Computed values

TlAg2CaF8 in P2/m by r²SCAN → Tl 6s PDOS at EF (states/eV/Tl atom) 0.006, Tl 6p PDOS at EF (states/eV/Tl atom) 0.008, Ag 4d PDOS at EF (states/eV/Ag atom) 1.25, Ca 3d PDOS at EF (states/eV/Ca atom) 0.009, F 2p PDOS at EF (states/eV/F atom) 0.13